Computed values

GGA-PBEsol run on copper (Fm-3m, no. 225), Se adatom on the (111) surface, one selenium atom per 7.6 Å of close-packed B ledge (triangular microfacet), attached to 1 Cu at the ledge's edge, 1 in the terrace and 2 at the ledge's foot, on an unreconstructed (332) vicinal face with 11.7 Å terraces finished: height above the unrelaxed step edge = -0.05 Å, offset from the unrelaxed step edge towards the lower terrace = 2.04 Å, shortest Se-Cu distance = 2.27 Å